1. monoclinic ZrO2(-111) hydroxylated to 4.5 bridged OH groups/nm², C atom (bonded to O and Ru; one of 3 alike) of intact adsorbed tricarbonyl(1,3-cyclohexadiene)ruthenium, coverage 0.75 per nm²: r2SCAN+rVV10 length of the C–O bond 1.15 Å, length of the C–Ru bond 1.90 Å, height h above the top non-H atom of the adsorbate-free slab 1.7 Å
2. HfZrO4 (space group No. 7), Sc–C complex (Sc_Hf–C_O), polar orthorhombic phase, Hf and Zr in alternate (001) planes, charge +1, at a 3-fold site of O, C1 symmetry: HSE06 at r2SCAN's lattice (remark: the structure may be metastable in r2SCAN; the ground state's spin is unsure) smallest bond length r(C–O) at the defect centre (96-site cell, one-point Brillouin-zone sampling) 1.424 Å